DFT results

Compound, Symmetry, Case, Functional, Remark, Magnetic moment per atom [μ_B/atom], observed
face-centered cubic Ni, -, "(111) facet, 10.0 Å thick layer", r2SCAN, -, 0.74, -
CuS2C2O6F6, "P-1, triclinic", -, r²SCAN+D3(BJ), -, 0.06, -
MgMn2F6, R-3, -, r²SCAN+rVV10, -, 1.11, -
Sr2ZnReO6, I4/m, -, PBEsol, -, 0.10, -
NbRhCoGa, "F-43m, cubic", "(110) facet, 8.6 Å thick layer", r2SCAN, -, 0.27, -
Ir3Co, "I4/mmm, tetragonal", -, r²SCAN-L, -, 0.54, -
Sc3Mn2PdGe3, "Amm2, orthorhombic", "(010) facet, 22.5 Å thick layer", HSE06, not the ground state, 0.91, -
ScNbCo2, "P4/mmm, tetragonal", "(110) facet, 6.4 Å thick layer", LDA, -, 0.04, -
LiFeHfTiO6, "R3, rhombohedral", -, PBEsol, -, 0.50, -
MnTeMoO6, "P21212, orthorhombic", "freestanding sheet, number of layers: 2", rVV10, not the ground state, 0.56, -
CrAs2, "C2/m, monoclinic", "(100) facet, 7.6 Å thick layer", r2SCAN, -, 0.64, -
SrCrF6, R-3m, "(11-20) surface, 3.6 Å film", vdW-DF2, -, 0.25, -
Ni4Cu, I4/m, "(110) surface, 3.9 Å film", PBEsol, -, 0.55, -
Ce2O2S, "P-3m1, trigonal", "(11-20) facet, 3.9 Å thick layer", HSE06, -, 0.40, -
CoPtZn2, "Fm-3m, cubic", "(110) facet, 10.4 Å thick layer", r2SCAN, -, 0.39, -
Mn2Zn5, "C2/c, monoclinic", -, r2SCAN, not the ground state, 1.08, -
CrMnO2F2, "Cmmm, orthorhombic", -, HSE06, -, 1.17, -
CoNi3Cu2, "P-3m1, trigonal", -, PBEsol, -, 0.55, -
fcc Co, -, -, LDA, -, 1.53, "saturation moment per atom 1.7 μB (fcc, bulk phase value)"
CrCo5, -, "(100) thin film, around 7 Å thick, {110} surface in the parent cubic setting", r2SCAN, doubtful, 0.92, -
CoNiCu2, "R-3m, rhombohedral", "(11-20) facet, 4.9 Å thick layer", HSE06, "doubtful: the cells may be in different spin or electronic states, so their differences needn't come from the stated change", 0.72, -
CuC4N2H4Cl2, C2/m, -, HSE06+D3, -, 0.08, -
CoPt2Cu2, R3m, -, HSE06, -, 0.46, -
Fe2PtPd, "P4/mmm, tetragonal", "(110) facet, 3.8 Å thick layer", HISS, "doubtful: the run may have ended in a false, metastable or unconverged electronic or spin state", 1.90, -
CoRu2PtNi3, "Imm2, orthorhombic", -, PBEsol, -, 0.23, -
GdTlTe2, "R-3m, rhombohedral", -, mBEEF, -, 1.75, -
Mo4AlS8, "I-4m2, tetragonal", "(001) facet, 4.8 Å thick layer", r2SCAN, -, 0.08, -
PtHg, -, "(110) film, about 8 Å thick, with Mn for the outermost Hg", r2SCAN, -, 1.22, -
PdNi4, -, "(110) thin film, film thickness ~9 Å, {100}-oriented with respect to the parent cubic axes, Fe in place of the outermost Pd", HSE06, "doubtful: the run may have ended in a false, metastable or unconverged electronic or spin state", 1.02, -
LaFe2Si, "R3m, rhombohedral", -, LDA, -, 0.51, -
Zr5Fe4Rh, P4/mmm, "(101) surface, 12.4 Å film", HSE06, -, 0.52, -
GdPtAl4Ge2, "C2/m, monoclinic", -, HSE06, -, 0.88, -